DFT results

crystal; symmetry; theory; resistivity times mean free path along worst axis [×10⁻¹⁶ Ω m²]
Cs2AgSnCl6; I4/mmm; r2SCAN+rVV10; 62.0